Q: What does r2SCAN+rVV10 give for triclinic SnPbCd2Br4I4 (P-1) (+0.75% biaxial strain in the (100) plane)?
A: The mean electron mass is 0.37 electron masses.